Simulation summary

[r2SCAN] monoclinic AlGa3N4 (space group Pm, #6): density = 5.449 g/cm³, mean distance to the nearest neighbour = 1.916 Å, lattice constant a = 5.139 Å, lattice constant b = 3.163 Å, lattice constant c = 5.477 Å, β of the conventional cell = 90.04 °
[optB86b-vdW] trigonal V4HfS5Se5 (space group P3m1, #156), at 2 GPa: density of states within about 0.4 eV of the Fermi level = 0.625 states/eV per atom, spin polarisation near the Fermi level = 14.09 %, largest spin moment on one atom = 0.746 μB
[PBE] monoclinic NiCo3Si8 (space group C2/m, #12), -1% uniaxial strain along [100]: lattice constant a = 12.48 Å, lattice constant b = 3.800 Å, lattice constant c = 6.592 Å, density = 4.960 g/cm³, mean distance to the nearest neighbour = 2.307 Å, shortest distance from Si to its first shell of neighbours = 2.295 Å
[PBEsol0] tetragonal InLiSe2 (space group P-4m2, #115): theoretical smallest direct gap = 2.585 eV; vs expt.: InLiSe2 (Pna21): band gap 2.85 eV